Computed values

Calculations on orthorhombic ordered AlP₀.₂₅As₀.₇₅ (space group Amm2) (at 2 GPa) with PBEsol+D3 yield a theoretical electronic band gap of 1.19 eV. With DFT-PBEsol, we obtain for hexagonal AuMg₅ (space group P6̄2m) a formation energy from the elements of -0.22 eV atom⁻¹. With DFT-r2SCAN, we obtain for triclinic Br₃ClCsOV (space group P1) a formation energy from the elements of -1.70 eV atom⁻¹. Calculations on orthorhombic HfSe₄V₂ (space group Imma) with mBEEF yield a largest local magnetic moment (spin contribution) of 2.532 Bohr magnetons. Calculations on orthorhombic Al₂CoGa (space group Cmcm) with DFT-PBEsol yield a formation energy from the elements of -0.32 eV atom⁻¹. Calculations on Ti2VC3 (space group Immm) with DFT-HSE06 yield a frequency of the lowest Γ-point optical mode (negative values denote imaginary frequencies) of 231.9 1/cm. Calculations on orthorhombic BeCdSSe (space group Pmm2) with DFT-PBEsol yield a hole eff. mass (directional harmonic avg.) of 0.339 m0, an isotropic shear modulus μ (Hill approximation) of 29.23 GPa, an isotropic Young's modulus in the Voigt–Reuss–Hill (VRH) scheme of 76.95 GPa, a Poisson's ratio (Hill) of 0.316 and an isotropic aggregate V_P of 4.798 km s⁻¹. Calculations on trigonal Pt₂SSe₅Zr (space group P3m1) (+2.25% uniaxial strain along [0001]) with HSE06+D3(BJ) yield a volume of 20.6 Å³ per atom. With DFT-r2SCAN, we obtain for rhombohedral Ba₂Pt₂Zn (space group R3̄m) (on the lattice of Ba2Rh2Zn) (remark: without LO-TO splitting) a top zone-centre optical mode of 166 1/cm. Calculations on orthorhombic C₃W₂Zr₂ (space group Imm2) with DFT-HSE06 (remark: doubtful: it includes the strain energy of another functional's geometry) yield a formation energy from the elements of -0.38 eV atom⁻¹. With DFT-PBEsol, we obtain for Cs2ThCl5I (space group I4mm) (remark: doubtful) a CBM effective mass of 4.80 m0. With DFT-r2SCAN, we obtain for monoclinic Br₂Cl₃Fr₂Na₃ (space group Cm) a CBM effective mass of 0.36 m0. Calculations on Na6Al2As3P (space group Cm) with DFT-r2SCAN yield a volume of 23.6 Å³ per atom. With DFT-PBEsol, we obtain for Ba3CoO6 (space group C2/m) (remark: without LO-TO splitting) a top zone-centre optical mode of 641 1/cm. Calculations on monoclinic O₆SrTa₂ (space group C2/m) (+1.2% shear strain between [100] and [010]) with DFT-r2SCAN yield a strain-induced change in total energy of 0.321 meV per atom and a shear stress τ of 0.584 GPa. Calculations on tetragonal ordered Ba₀.₅Sr₀.₅O (space group P4/mmm) with AM05 (remark: doubtful: it includes the strain energy of another functional's geometry) yield an enthalpy of mixing ΔH_mix from the Fm3̄m end members BaO and SrO of 42.16 meV per atom. With r²SCAN+rVV10, we obtain for In2Se2S (space group Cm) a formation energy from the elements of -0.72 eV atom⁻¹. Calculations on monoclinic Cd₃MgSe₃Te₃Zn₂ (space group Cm) with DFT-PBEsol (remark: doubtful: the gap is so narrow that the bands may be inverted) yield a hole eff. mass (directional harmonic avg.) of 0.149 m0. With DFT-HSE06, we obtain for MgO₃Ti perovskite (space group Pnma) a frequency of the lowest Γ-point optical mode (negative values denote imaginary frequencies) of -142.3 1/cm. With DFT-PBEsol, we obtain for Cu2InGaTe4 (space group I-42m) an isotropic shear modulus μ (Hill approximation) of 22.94 GPa, an isotropic Young's modulus in the Voigt–Reuss–Hill (VRH) scheme of 60.22 GPa, an elastic stiffness c11 of 72.93 GPa, an elastic stiffness c12 of 43.56 GPa, an elastic stiffness c13 of 43.88 GPa and an elastic stiffness c33 of 72.87 GPa. With MACE-MPA-0 (machine-learned potential), we obtain for tetragonal AuBr₆Cs₂Cu (space group I4/mmm) a volume of 35.8 Å³ per atom. With DFT-HSE06, we obtain for hexagonal C₅V₄W (space group P6̄m2) (on the lattice of WMo4C5) a theoretical electronic band gap of 0.00 eV. Calculations on tetragonal FeIr₂Ta (space group I4̄m2) with rev-vdW-DF2 (remark: not the ground state) yield a N(E) within ~0.2 eV of E_F of 0.986 states/eV per atom, a mean Fermi speed of 2.989 10⁵ m/s, a spin polarization around the Fermi energy of -16.35 % and a largest local magnetic moment (spin contribution) of 0.839 Bohr magnetons. Calculations on tetragonal FeNiZr₄ (space group P4/mmm) with PET-OMat-S (machine-learned potential) (remark: without LO-TO splitting) yield a top zone-centre optical mode of 216 1/cm.